{"compound": "(100)-oriented CdSSe4Zn4 surface", "space_group": "#44", "system": "4.1 Å thin film", "method": "PBE", "specific surface energy [J m-2]": 0.24}
{"compound": "fcc Pd", "method": "rSCAN", "remark": "doubtful", "mean density of states in a window of roughly ±0.4 eV centred on E_F [states/eV per atom]": 1.578}